Formula	Space group	Functional	Remark	Bulk modulus [GPa]
MoMnGaC	P-3m1, #164	PET-OMat-S (machine-learned potential)	-	181
MgAgInTe3	Cm	PET-MAD-S 1.6 (machine-learned potential)	-	38
MnPtGa2	P4/mmm	MACE-MPA-0 (machine-learned potential)	not the ground state	148
TiNiGe half-Heusler	-	HSEsol	-	175
LiRuS3	R-3, #148	SevenNet-l3i5 (machine-learned potential)	-	47
Mg2Cd3Se5	I-4m2, #119	HSE06	-	50
Ti2NbMoCo4Al4	Cm	SevenNet-l3i5 (machine-learned potential)	-	155
AgGa3AsPSe2	P1, #1	PET-OMAD-S (machine-learned potential)	-	63